Relaxed structures from a DFT study of the gas-phase protolysis Rh(MeCp)(chd) + CH3OH → Rh(CH3O)(chd) + MeCpH; MeCpH: 1-methylcyclopentadiene, chd: 1,3-cyclohexadiene

They can include metastable forms and fragments. Learned potentials proposed many of the starting structures.

The products' complex (13 C, 19 H, 1 O and 1 Rh atoms, singlet), relaxed in ωB97X-D3(BJ):
34
pbc="F F F"
Rh 0.658 -0.147 0.604
C -1.342 1.056 -3.705
H -1.413 0.495 -4.652
H -1.144 2.111 -3.943
H -2.333 0.994 -3.223
C -0.277 0.485 -2.82
C 0.79 1.12 -2.29
H 1.05 2.169 -2.452
C 1.559 0.191 -1.437
H 2.589 0.356 -1.117
C 0.907 -1.036 -1.429
H 1.381 -1.973 -1.133
C -0.267 -0.96 -2.377
H -0.073 -1.617 -3.246
C 0.209 1.525 1.837
H 0.999 2.258 2.021
C -0.555 1.566 0.619
H -0.388 2.346 -0.126
C -1.366 0.433 0.378
H -1.825 0.371 -0.614
C -2.126 -0.252 1.5
H -2.433 -1.254 1.162
H -3.059 0.305 1.699
C -1.264 -0.357 2.775
H -1.803 0.048 3.65
H -1.052 -1.412 3.013
C 0.062 0.37 2.626
H 0.777 0.229 3.442
C 2.595 -1.627 2.27
H 3.442 -2.34 2.231
H 1.804 -2.101 2.889
H 2.95 -0.731 2.821
O 2.173 -1.327 0.974
H -1.226 -1.293 -1.948
